cubic perovskite MgCsF3, at 300 K
functional: r²SCAN
median mean free path of heat carriers: 17 nm
median velocity of the phonons responsible for heat conduction: 2.7 km/s
median phonon scattering time for heat-carrying modes: 6.7 ps

trigonal Ga2Ca2Se2S3 in P-3m1, no. 164
functional: r²SCAN + SOC
thermopower S (undoped, a direction, 900 K): -576 μV/K
intrinsic c-axis thermopower at 900 K: -697 μV/K

monoclinic Bi4GeS7 in Cm, no. 8
functional: HSE06 + SOC
S_undoped(300 K) with DOS scattering: -925 μV/K
S_undoped(600 K) with DOS scattering: -466 μV/K
S_undoped(900 K) with DOS scattering: -311 μV/K

CaMg2CrN4 in Pmn21, at 300 K
functional: r²SCAN
κL: 11 W m-1 K-1
κ_lat without phonon-isotope scattering: 11 W m-1 K-1
lattice contribution to the thermal conductivity with 100 nm grains: 6.0 W m-1 K-1
phonon thermal diffusivity: 4.6 mm²/s
isochoric heat capacity per unit volume: 2.27 MJ/(m³ K)
anharmonic phonon line width in % of frequency (heat-capacity-weighted average): 1.3